Calculated properties

Calculations on borosilicate glass B-O scission by HF2⁻ (aqueous, cluster model B(OH)2-OSi(OH)3) (4 additional explicit water molecules, 1 M etchant, associative mechanism) with ωB97M-V/SMD//B3LYP-D4 (remark: this method missed its lab check) yield a free energy of activation ΔG_act (25 °C, max. rise from reactants or any prior minimum) of 37.4 kJ mol⁻¹, a log10(k_Eyring/s⁻¹) per bond at 25 °C with 1 mol/L etchant of 6.2 and a log_10 of the second-order transition-state theory rate constant per bond in M⁻¹ s⁻¹ (25 °C, dilute limit) of 6.2.